DFT results

crystal & space group & theory & threshold energy for interband transitions to give ε″ = 1 (most conductive or averaged polarisation) [eV] & lowest plasmon energy (best-conducting or mean polarization) [eV] \\
\hline
Cd2AuNbF6 & P-31m & r2SCAN, for the best-conducting or the mean polarisation & 0.41 & 3.32 \\
NbBr$_2$F$_2$ & I4/mmm, tetragonal & r2SCAN, for the best-conducting or the mean polarisation & 1.90 & 0.70 \\
Hg2InNbF6 & R3 & r2SCAN+rVV10, for the best-conducting or the mean polarisation & 0.53 & 4.65 \\
Ba$_2$PdTe$_4$ & Immm, orthorhombic & r2SCAN+rVV10, for the best-conducting or the mean polarisation & 1.72 & 1.56 \\
SrHg$_2$IF & P4/nmm, tetragonal & r2SCAN, for the best-conducting or the mean polarisation & 2.14 & 0.79 \\
SrGaN & P4/nmm, tetragonal & r2SCAN, for the best-conducting or the mean polarisation & 0.76 & 0.77 \\
Ca$_2$InS$_3$ & I4/mmm, tetragonal & r2SCAN+rVV10, for the best-conducting or the mean polarisation & 2.63 & 1.67 \\
CsBrF & P4/mmm, tetragonal & r2SCAN, for the best-conducting or the mean polarisation & 8.10 & 3.67 \\
rock-salt indium monoselenide & Fm$\bar{3}$m, cubic & r2SCAN, for the best-conducting or the mean polarisation & 2.31 & 1.91 \\
BaPtP & P$\bar{6}$m2, hexagonal & r2SCAN, for the best-conducting or the mean polarisation & 0.81 & 12.19 \\
Ba2BiSnO6 & Fm-3m & r2SCAN, for the best-conducting or the mean polarisation & 2.95 & 1.29 \\